Formula & System & Theory & Remark & pre-reaction adsorption energy (negative = energetically favorable) [eV] & Energy of the separated products relative to the separated reactants for the best site identified [eV] \\
\hline
α-cristobalite SiO$_2$(101) with a single-silanol density of 4.9 nm⁻² & reaction O-Mg(C5H5)* + N2H4 → O-Mg(NHNH2)* + CpH (co-reactant's ligand exchange; following O-H* + MgCp2 → O-Mg(C5H5)* + CpH; the grafted Mg is bonded to one O and one OH of the surface), cell area 1.63 nm² & HSE06-D3(BJ)//r2SCAN+rVV10 & not checked against measurements & -1.06 & 1.20 \\